TaCu5 in P-62m by rSCAN => theoretical electronic band gap 0.00 eV
tetragonal MgCu2F8 in I422, #97 by HSE06 hybrid DFT => theoretical electronic band gap 3.53 eV